{"formula": "bare α-quartz SiO2(0001), closed by siloxane bridges", "case": "reaction GaMe3 → GaMe2* + Me* (dissociative adsorption), 1.44 nm² cell", "xc": "r2SCAN+rVV10", "remark": "another bond may react more easily; may be largely strain", "zero-point correction to the reaction energy (from the separated reactants to the product) [eV]": 0.13}
{"formula": "hydroxylated bixbyite Y2O3(111), with 3.1 bridging OH per nm²", "case": "reaction OH* + CF3COOH → O2CCF3* + H2O (surface group's replacement), 1.94 nm² cell", "xc": "r2SCAN+rVV10", "zero-point correction to the reaction energy (from the separated reactants to the separated products) [eV]": -0.08}
{"formula": "otherwise clean Ge(001)-(2×1) surface", "case": "reaction SiHCl2* → SiCl2* + H* (decomposition of an adsorbed fragment; the group's H moves to a surface Ge atom that is two bonds from its site, and its Si atom bonds to a surface Ge atom that is two bonds from its site) at the two atoms of one dimer (Ge-SiHCl2 and Ge-H), surface cell area 2.56 nm²", "xc": "r2SCAN+rVV10", "remark": "a state with two lone dangling bonds may have a lower, spin-polarized form", "zero-point correction to the reaction energy [eV]": -0.02}
{"formula": "ZnF2 (110)", "case": "ligand transfer F* + Hacac → acac* + HF, which hands acac to a top Zn atom (originally bonded to 5 F), surface unit cell of 1.65 nm²", "xc": "r2SCAN+rVV10", "remark": "the product has a lower form", "zero-point correction to the reaction energy (from the separated reactants to the separated products) [eV]": -0.10}
{"formula": "hydroxylated α-Al2O3(0001), with 15.3 bridging OH per nm²", "case": "reaction O-AlMe(OiPr)* + O → O-Al(OiPr)(CH2)* + OH (hydrogen abstraction by a radical; following O-H* + AlMe2(OiPr) → O-AlMe(OiPr)* + CH4; the grafted Al is bonded to one O and one OH of the surface), 1.37 nm² cell", "xc": "r2SCAN+rVV10", "zero-point correction to the reaction energy (from the separated reactants to the separated products) [eV]": -0.12}
{"formula": "Mo(110) + 0.9 Cl nm⁻² (terrace)", "case": "etch step *MoOCl + *Cl → MoOCl2(g) (the Mo is an adatom, and takes Cl from the terrace), surface unit cell of 1.12 nm²", "xc": "r2SCAN+rVV10", "remark": "the open-shell product is less sure", "zero-point correction to the reaction energy (to the separated products) [eV]": -0.04}
{"formula": "a-ZrO2", "case": "reaction Zr-O + HBr → Zr-Br + H-O of one molecule with one Zr-O bond, for cleavage of one 1.94 Å bond selected for a low transition-state energy, where the attacked Zr has 6 O neighbors and the departing O has 2 Zr neighbors, with an Zr–O–Zr angle of 150°", "xc": "r2SCAN+rVV10", "remark": "a learned potential made the glass; other bonds change too; the molecule falls apart with no barrier; the attacked bond doesn't fully break", "zero-point correction to the reaction energy (from the free gas and the empty glass) [eV]": 0.18}
{"formula": "amorphous SiOₓ with x = 1.5 (modelled as Si44O66)", "case": "reaction Si-O + NH3 → Si-NH2 + H-O of one molecule with one Si-O bond, at one 1.62 Å bond picked as typical, with the attacked Si bonded to 3 O and 1 Si, and the leaving O to 2 Si at an angle of 150° to the bond", "xc": "r2SCAN+rVV10", "remark": "the glass is a bond-switching model; other bonds change too", "zero-point correction to the reaction energy (from the free gas and the empty glass) [eV]": 0.14}
{"formula": "SnO2(110) (rutile, P4_2/mnm, clean surface)", "case": "etch step *Sn + *OH + HCl(g) → *Sn-Cl + H2O(g) (HCl turning OH into H2O; once the site has reacted with 1 HCl), 1.29 nm² supercell", "xc": "r2SCAN+rVV10", "remark": "sensitive to the slab's thickness", "zero-point correction to the reaction energy (from the separated reactants to the separated products) [eV]": 0.04}
{"formula": "a-Zr2Al2O7", "case": "reaction Al-O + HCl → Al-Cl + H-O of one molecule with one Al-O bond, attack on Al with 4 O ligands, at one bond of length 1.74 Å selected for a low TS, leaving O attached to 2 Al and 1 Zr at 115° and 129° relative to the bond", "xc": "r2SCAN+rVV10", "remark": "a learned potential made the glass; other bonds change too; the molecule splits at another bond first; the attacked bond doesn't fully break", "zero-point correction to the reaction energy (from the free gas and the empty glass) [eV]": 0.17}
{"formula": "amorphous LaAlO3", "case": "reaction La-O + HCl → La-Cl + H-O of one molecule with one La-O bond, at one 2.43 Å bond picked as typical, with the attacked La bonded to 8 O, and the leaving O to 4 La at angles of 103°, 105° and 110° to the bond", "xc": "r2SCAN+rVV10", "remark": "a learned potential made the glass; other bonds change too; the molecule falls apart with no barrier; the attacked bond doesn't fully break; includes a lasting rearrangement of the glass", "zero-point correction to the reaction energy (from the free gas and the empty glass) [eV]": 0.17}
{"formula": "AlN(10-10), with one F on each top Al and one H on each top N", "case": "etch step *Al + *NH2 + HBr(g) → *Al-Br + NH3(g) (HBr turning NH2 into NH3; once the site has reacted with 1 HBr), 0.93 nm² cell", "xc": "r2SCAN+rVV10", "remark": "includes the relief of any strain from the step before; the reference surface relaxed to a lower form", "zero-point correction to the reaction energy (from the separated reactants to the separated products) [eV]": 0.02}
{"formula": "Ru(10-10) + 1.1 F nm⁻² (terrace)", "case": "etch step *RuF4 + *F → RuF5(g) (the Ru is an adatom, and takes F from the terrace), surface unit cell of 0.92 nm²", "xc": "r2SCAN+rVV10", "remark": "its electronic state is in doubt; other bonds change too; r2SCAN+rVV10's magnetism here may be an artefact; the open-shell product is less sure", "zero-point correction to the reaction energy (to the separated products) [eV]": -0.01}
{"formula": "a-Y2Si2O7", "case": "reaction Si-O + NH3 → Si-NH2 + H-O of one molecule with one Si-O bond, attack on Si with 4 O ligands, at one bond of length 1.61 Å selected for a low TS, leaving O attached to 1 Si and 2 Y at 88° and 141° relative to the bond", "xc": "r2SCAN+rVV10", "remark": "a learned potential made the glass; other bonds change too; the attacked bond doesn't fully break", "zero-point correction to the reaction energy (from the free gas and the empty glass) [eV]": 0.10}
{"formula": "a-TiO2", "case": "reaction Ti-O + HCl → Ti-Cl + H-O of one molecule with one Ti-O bond, attack at the Ti of one TiO6 unit, 2.02 Å bond taken as typical, leaving O shared by 3 Ti at 101° and 138° to this bond", "xc": "r2SCAN+rVV10", "remark": "a learned potential made the glass; other bonds change too; the molecule splits at another bond first; the attacked bond doesn't fully break", "zero-point correction to the reaction energy (from the free gas and the empty glass) [eV]": 0.16}
{"formula": "bare (111) facet of bixbyite-structured In2O3", "case": "ligand transfer O* + NbF5 → O-NbF4* + F*, which hands F to a top In atom (originally bonded to 5 O), surface unit cell of 1.78 nm²", "xc": "r2SCAN+rVV10", "remark": "a halogen has also taken the site of a surface O; includes a rearrangement of the surface", "zero-point correction to the reaction energy (from the separated reactants to the product) [eV]": 0.02}
{"formula": "CuCl (110)", "case": "ligand transfer Cl* + Hdmae → dmae* + HCl (dmae = 2-dimethylaminoethoxide), which hands dmae to a top Cu atom (originally bonded to 3 Cl), surface unit cell of 1.60 nm²", "xc": "r2SCAN+rVV10", "remark": "the product has a lower form; the whole slab distorted, so it may not be the real surface", "zero-point correction to the reaction energy (from the separated reactants to the separated products) [eV]": -0.16}
{"formula": "(111)-oriented silicon in which every top surface atom carries one H atom", "case": "etch step (*Si)3Si(OH) + H2O2(g) → (*Si)2Si(OH)2 + *Si(OH) (H2O2 breaking the Si-Si back bond), 1.15 nm² supercell", "xc": "r2SCAN+rVV10", "zero-point correction to the reaction energy (from the separated reactants to the product) [eV]": 0.07}
{"formula": "a-InGaZnO4", "case": "reaction Ga-O + H2O → Ga-OH + H-O of one molecule with one Ga-O bond, representative 1.87 Å Ga–O bond, attacked Ga with 5 O neighbours, leaving O with 1 Ga, 2 Zn, 1 In at 103°, 106°, 131° to the bond", "xc": "r2SCAN+rVV10", "remark": "a learned potential made the glass; other bonds change too; the attacked bond doesn't fully break", "zero-point correction to the reaction energy (from the free gas and the empty glass) [eV]": 0.09}